First-principles data

[r2SCAN] Cu2Sn2AsP2Sb (C2, no. 5): V/N = 23.6 Å³ per atom
[PBEsol] Zn2InSb2 (P-3m1, no. 164): V/N = 24.3 Å³ per atom